Computed values

CsAuSn2 intermetallic (Cmcm, #63) by r2SCAN → formation energy -0.34 eV per atom
PuRh intermetallic (Cmcm, #63) by r2SCAN → formation energy -0.63 eV per atom
terbium nickel silicide TbNiSi2 (Cmcm, #63) by r2SCAN (remark: 4f moments left out) → net magnetic moment 0.00 μB per atom
SrCa2Sb2 (P-3m1) by r2SCAN → electronic permittivity by r2SCAN 7.00
layer of Ga2AsSb on +0.6%-strained GaIn3As4, starting with the cation plane by PBEsol → size of the barrier's strain 2.21 %
sodium copper titanium selenide NaCu3TiSe4 (P-43m, #215) by r2SCAN → electronic permittivity by r2SCAN 6.30
LiY3Br2 (P-3m1) by r2SCAN → volume 26.8 Å³ per atom
palladium phosphide Pd4P (P-421c, #114), (211) surface by r2SCAN → surface energy 1.44 J/m²